Simulation summary

| crystal | space group | system | theory | remark | result |
|---|---|---|---|---|---|
| the reaction TaF5* → TaF4* + F* on Al-terminated Al3Ta(110) | - | - | harmonic transition-state theory on optB88-vdW//rev-vdW-DF2 | the same calculation in rev-vdW-DF2 missed its lab check on barriers | log₁₀ of the forward rate constant k_f (s⁻¹) at 200 °C 11.7; log₁₀ of the forward rate constant k_f (s⁻¹) at 300 °C 11.9; log₁₀ of the forward rate constant k_f (s⁻¹) at 400 °C 12.1; lg(k_rev/s⁻¹) at 300 °C, site-normalised, unit coverages 10.0; log10 of the fraction of gas-phase collisions with the surface that lead to reaction at 300 °C 0.0 |
| OH-terminated amorphous HfO2 (6.7 OH nm⁻²) | - | C atom (bonded to 3 H and C; the lower in binding energy of 2 such) of intact adsorbed iPrOH, coverage 0.84 per nm² | HSE06 ΔSCF on r2SCAN+rVV10 geometries | its lab check passed, but had no case like this; one small patch, and a learned potential made the glass | C 1s XPS binding energy referred to the vacuum level of the surface before adsorption and calibrated to a single measured peak 289.57 eV |
| cleavage of the Ru(CO)3–H bond in gas-phase RuH(CO)3 | - | - | B2GP-PLYP-D3(BJ)//ωB97X-D3(BJ) | not checked against measurements | bond strength (BDE, 0 K) 2.32 eV |
| otherwise H-terminated Si(111) | - | band of the antisymmetric deformation of GeH3 bonded to Si (2 modes per cell) at the reacting site after the step GeH4(g) → GeH3* + H* (at two neighbouring top atoms (bare Si and bare Si)), 1.2 nm² cell | PBEsol | not checked against measurements; the product may have lower forms; rough, from few k-points | IR intensity per cell summed over both in-plane directions 120 km/mol |
| clean AlN(10-10) | - | surface Al atom (bonded to 3 N, and to C of the adsorbate; 0.1 Å above the adsorbate-free surface's top heavy atom; one of 2 alike) beside reacted GaMe3 (split into CH3Ga (on Al and N) and 2 × CH3 (on Al)), coverage 1.08 per nm² | HSE06 ΔSCF on r2SCAN+rVV10 geometries | its lab check passed, but had no case like this; other products may be lower | XPS chemical shift of Al 2p3/2 from the substrate component -0.02 eV |
| a 3-layer stack of MoS2 in AbA BcB AbA stacking | - | sites lettered from the bottom, anions in capitals, doped by two symmetric gates, carriers at 300 K, atoms held fixed | rev-vdW-DF2 with spin-orbit coupling | not checked against measurements | proportion of carriers residing in layer 1 from the bottom for a total sheet hole density of 3×10¹³ cm⁻² 0.22; proportion of carriers residing in layer 2 from the bottom for a total sheet hole density of 3×10¹³ cm⁻² 0.55; proportion of carriers residing in layer 3 from the bottom for a total sheet hole density of 3×10¹³ cm⁻² 0.22; proportion of carriers residing in layer 1 from the bottom for a total sheet hole density of 1×10¹³ cm⁻² 0.20; proportion of carriers residing in layer 2 from the bottom for a total sheet hole density of 1×10¹³ cm⁻² 0.59; proportion of carriers residing in layer 3 from the bottom for a total sheet hole density of 1×10¹³ cm⁻² 0.20 |
| melt-quenched amorphous InGaZnO4 (quench rate 3 K/ps) | - | O atom (bonded to 1 In, 1 Ga and 1 Zn at 1.80 to 2.16 Å), defect-free, quenched sample 2 | LAK on r2SCAN geometries | such values missed their lab check; a learned potential made the glass | NQCC C_Q for ¹⁷O 4.61 MHz |
| Ti | P63/mmc | slip by 1/3[-12-10] on (10-10), under 3% compressive strain along the plane's normal, counting the work against that constant stress | RPBE on r2SCAN geometries | not checked against measurements | unstable stacking-fault energy, also relaxed sideways 376 mJ/m² |
| CH3OH_ads on molybdenum (110) | - | - | optB88-vdW//rev-vdW-DF2 | the same calculation in rev-vdW-DF2 missed its lab check | binding energy to the surface (negative if bound) -0.87 eV; formation energy w.r.t. CH4(g) + H2O(g) + H2(g) 0.28 eV |
| gas-phase reaction GaH3(C2H4) → GaH3 + C2H4 | - | - | a collision-limit estimate on ωB97M-V//PBE0-D3(BJ) | not checked against measurements; a ligand is only loosely held | log₁₀ of the upper-bound high-pressure-limit rate coefficient in s⁻¹ at 200 °C 12.3; log₁₀ of the upper-bound high-pressure-limit rate coefficient in s⁻¹ at 300 °C 12.9 |
| Os | P63/mmc | free-standing 0.71 nm thick (10-10) film, 6 atomic layers, both faces Os-terminated and cut 0.79 Å above the next layer | PBEsol on rescaled r2SCAN geometries | functionals differ widely on its moments | largest local magnetic moment on any atom 0.00 μB |
| a shorted capacitor of tetragonal (P4mm) BaTiO3 (001) between MoO2-ended SrMoO3(001) electrodes | - | 17 cation planes thick, ending in BaO, cubic perovskite SrMoO3 strained to fit the film, abrupt single-domain model | TASK on r2SCAN+rVV10 geometries | the same calculation in r2SCAN+rVV10 missed its lab check; carriers spilled into the film in r2SCAN+rVV10, so barriers and fields reflect a pinned band edge, not the interface; includes any change in the interface's bonding | change in electron barrier height on polarisation reversal (pointing away from the electrode minus towards it) 0.64 eV |
| CaF2(111) | - | reaction Ca* + 2 F* + SiCl4(g) → Ca vacancy + CaFCl(g) + SiFCl3(g) at a top Ca atom (originally bonded to 7 F), 1.52 nm² cell | HSE06-D3(BJ)//r2SCAN+rVV10 | r2SCAN+rVV10 missed its lab check on which materials etch | overall reaction energy per atom removed 5.69 eV |
| B2 RuAl | Pm-3m | W on Ru's site | PBEsol | not checked against measurements | ΔE_f at a hydrostatic volume change ΔV/V_0 = -1.5% 88 meV; ΔE_f at a hydrostatic volume change ΔV/V_0 = +1.5% -85 meV; change in defect formation energy at -2% biaxial strain in the (001) plane 117 meV; change in defect formation energy at +2% biaxial strain in the (001) plane -128 meV; change in defect formation energy at -1% strain under uniaxial stress along [100] 20 meV; change in defect formation energy at +1% strain under uniaxial stress along [100] -21 meV |
| Cu | Fm-3m | [010]-oriented step edge on the (100) face, unreconstructed, one layer high | r2SCAN+rVV10 on rescaled PBEsol geometries | this method missed its lab check | step energy anisotropy β(this step)/β(step ∥ [011]) 1.30; formation energy per unit step length extrapolated to the non-interacting step limit from terrace widths between 5.4 and 12.5 Å 90.1 meV/Å |
| perovskite-phase SrTiO3 with Ba occupying 3 of the Sr sites in 4 formula units | - | lowest arrangement found, (110) film at 0% biaxial strain, space group Pm, pseudocubic axes a ≤ b | PBEsol on r2SCAN+rVV10 geometries | this method missed its lab check; for one orientation of the dopants | a-axis high-frequency permittivity ε_∞ 5.98; b-axis optical permittivity 5.98; high-frequency dielectric constant along c 6.00 |
| Li2La2Ge3 | Cmcm | r2SCAN structure, axes a < c < b | LAK + Boltzmann transport with a constant mean free path | the same calculation in r2SCAN missed its lab check; so anisotropic that a polycrystal's value can lie far from the mean | apparent carrier density 1/(e·abs(⟨R_H⟩)) at 295 K 1.20 ×10²² cm⁻³; Hall mobility per nanometre of carrier mean free path (T = 295 K) 0.667 cm²/(V s) |
| α-cristobalite SiO2(101) surface with 4.9 single silanol groups per nm² | - | Al atom (bonded to 3 N, and to O of the surface) of intact adsorbed Al(NMe2)3, coverage 0.61 per nm² | r2SCAN on r2SCAN+rVV10 geometries | at best metastable, as a reacted form is lower | Al Bader charge (ground state) 2.42 e; net Bader charge of the core-ionized aluminum atom, core-hole charge included 2.76 e; Bader electrons gained by the adsorbate upon core-hole creation (overestimates the charge transfer) 0.15 |
| monoclinic ZrO2 | P21/c | Sb on Zr's site, charge 0, spin 1/2, about C1 symmetry, nucleus: Zr with 7 O at 2.05 to 2.28 Å, 3.89 Å from the atom with the most spin | HSE06 | this charge is never the stable one; the isotropic part is numerically unsure by about 3 MHz; the isotropic part lacks core polarization | A(⁹¹Zr) principal value (smallest in magnitude) -4.11 MHz; A(⁹¹Zr) principal value (middle in magnitude) -4.72 MHz; ⁹¹Zr hyperfine interaction tensor eigenvalue of greatest magnitude -8.66 MHz |
| SiClI3 adsorbed on Si-terminated NiSi2(111) | - | - | detailed balance with unit sticking on rev-vdW-DF2 | this method missed its lab check on binding energies | log10 k_des(200 °C) in s⁻¹ 10.6; log10 k_des(300 °C) in s⁻¹ 11.7; log10 k_des(400 °C) in s⁻¹ 12.4 |
| (CH3)3CN adlayer on the Si-terminated Mo3Si(110) surface | - | 1.35 nm² cell | rev-vdW-DF2 | - | work function at an adsorbate density of 3.0 nm⁻² 3.54 eV; mean Bader partial charge summed over each adsorbate, at 3.0 adsorbates per square nanometer -1.22 e; work function at an adsorbate density of 3.7 nm⁻² 3.38 eV; mean Bader partial charge summed over each adsorbate, at 3.7 adsorbates per square nanometer -1.08 e |
| gas-phase reaction Cu(Me-amd) → Cu + Me-amd | - | Me-amd: N,N'-dimethylacetamidinate | a collision-limit estimate on PBE0-D3(BJ) with Lindemann falloff | not checked against measurements | upper bound on the rate constant as log10(k/s⁻¹), 300 °C, 100 Pa N2 -5.2 |
| an isolated pair of neutral H and Mg atoms | - | lowest electronic state found, relative to the separate atoms | scalar-relativistic Hartree-Fock | not checked against measurements | interaction energy at a separation of 0.6 Å 29.84 eV; interaction energy at a separation of 0.7 Å 20.41 eV; interaction energy at a separation of 0.8 Å 13.68 eV; interaction energy at a separation of 0.9 Å 8.822 eV; interaction energy at a separation of 1 Å 5.372 eV; interaction energy at a separation of 1.1 Å 2.970 eV |
| amorphous multicomponent oxide with In, Ga and Zn cations in a mole ratio of 1:3:2 | - | O atom (neighbours Ga at 1.83 Å (which has 3 O), Zn at 1.88 Å (5 O), In at 2.25 Å (6 O); 2.89 Å from the defect) at an O vacancy (charge +1; the missing O was bonded to 2 Ga and 1 Zn; nearest metals Ga at 1.7 Å, Ga at 1.7 Å, Zn at 2.6 Å, Ga at 3.3 Å and Zn at 3.5 Å) | LAK on r2SCAN geometries | a learned potential made the glass; this form is never the stable one in HSE06 | s contribution to the local spin moment in the PAW sphere 0.004 electrons; p-electron spin moment of the atom within its PAW sphere 0.051 electrons |
| aqueous cleavage of the Si-O bond of SiF2-O in the ring SiF2O(SiH2O)4 (a cluster model of SiO2) by F⁻ | - | 3 further explicit waters, etchant at 1 mol/L, associative path | ωB97M-V/SMD//B3LYP-D4 | this method missed its lab check | electronic energy of the adduct (third intermediate) referenced to the infinitely separated reactants -67.8 kJ mol⁻¹; TS4 electronic energy relative to infinitely separated reactants (Si-O bond scission) -66.6 kJ mol⁻¹; electronic energy of the post-reactive complex measured from the reactants at infinite separation -93.5 kJ mol⁻¹ |
| (0001)-oriented wurtzite-phase ZnO, surface-hydroxylated to 5.6 bridging OH groups/nm² | - | C atom (in C4H10Ga; bonded to 2 H, C and Ga; one of 2 alike) of the adsorbed product of the step O-H* + GaEt3 → O-GaEt2* + C2H6, coverage 0.92 per nm² | HSE06 ΔSCF on r2SCAN+rVV10 geometries | its lab check passed, but had no case like this; the slab has an unscreened polarization field; the slab's own field lowers the top's lines by roughly 0.2 eV against the substrate's; the product may have lower forms | C 1s XPS binding energy referred to the vacuum level of the surface before adsorption and calibrated to a single measured peak 287.10 eV |
| wurtzite AlN(0001) sandwiched between short-circuited Ru(0001) electrodes | - | 8 cation planes thick, hcp Ru strained to fit the film, abrupt single-domain model | PBEsol on r2SCAN+rVV10 geometries | not checked against measurements; sensitive to the k-mesh | electric field in the film perpendicular to the interfaces (positive in the polarisation direction) 1.1 MV/cm |
| O(2×2)/Ru(0001) surface with hcp-site O at 1/4 ML coverage | - | surface Ru atom (bonded to O and 9 Ru, and to Cl of the adsorbate; 1.1 Å below the adsorbate-free surface's top heavy atom; one of 2 alike) beside reacted MoOCl4 (split into Cl3MoO (on O and Ru) and Cl (on Ru)), coverage 0.99 per nm² | r2SCAN ΔSCF on r2SCAN+rVV10 geometries | its lab check passed, but had no case like this; other products may be lower | E_B(Ru 3d5/2) (E_F = 0, calibrated to one experimental line) 280.15 eV; XPS chemical shift of Ru 3d5/2 from the substrate component 0.16 eV; Ru 3d5/2 BE shift from the substrate line (initial-state part only) 0.23 eV; ΔBE_final(Ru 3d5/2) vs. substrate peak -0.07 eV |
| Pca2₁ ZrO2 with Gd on 12.5% and Nb on 12.5% of the cation sites | - | stress-free, one quasi-random Zr24Gd4Nb4O64 cell, lowest unconstrained path found for polarization reversal in 32 formula units | PBEsol | not checked against measurements; the saddle is unconfirmed | barrier height for polarization switching 10.5 meV per formula unit |
| polar Pca2₁ ZrO2 containing Sm on 6.25% of cation sites together with compensating O-site vacancies on 1.56% of O sites | - | stress-free, one quasi-random Zr30Sm2O63 cell, uniform polarization reversal with oxygen crossing the cation planes, through Pbcm | HSE06 on r2SCAN+rVV10 geometries | not checked against measurements | barrier height for polarization switching 157.4 meV per formula unit |
| glassy Ga2O3 | - | O atom (neighbours Ga at 1.91 Å (which has 4 O), Ga at 1.94 Å (5 O), Ga at 1.96 Å (4 O); 2.39 Å from the defect) at an O vacancy (charge +1; the missing O was bonded to 2 Ga; nearest metals Ga at 1.7 Å, Ga at 1.9 Å, Ga at 3.0 Å, Ga at 3.5 Å and Ga at 3.6 Å) | HSE06 on r2SCAN geometries | not checked against measurements; a learned potential made the glass; this form is never the stable one in HSE06 | A_iso(¹⁷O) -31.1 MHz; ¹⁷O hyperfine principal value (smallest in magnitude) -18.2 MHz; principal value of A(¹⁷O) with the second-largest magnitude -18.6 MHz; principal ¹⁷O HFCC (largest in magnitude) -56.4 MHz |
| N DB with two Si back bonds near the Si3N4/Al0.25Ga0.75N interfaces on the polar faces | - | 3.3 Å into the amorphous Si3N4 from interface 1, the metal face, (0001), of Al0.25Ga0.75N against Si3N4, total charge 0, reaction: N-H + H′2 → N-H′ + HH′ | r2SCAN + harmonic transition-state theory | one path at one site in one model; only H's modes are counted; no tunnelling; not checked against measurements | forward H/D kinetic isotope effect at 125 °C 1.9; forward H/D kinetic isotope effect at 400 °C 2.0; reverse-rate isotope ratio, H over D, at T = 125 °C 1.9; reverse-rate isotope ratio, H over D, at T = 400 °C 2.0 |